Within r2SCAN on HSE06 geometries, Sn on Si's site next to interstitial Cr in diamond cubic Si (Fd-3m) (charge +1, spin 5/2, about C2v symmetry, nucleus: Cr with 9 Si at 2.48 to 2.78 Å and 1 Sn at 2.84 Å, part of the defect and with the most spin) (remark: not checked against measurements) is found to have a ⁵³Cr quadrupole coupling constant of 1.52 MHz.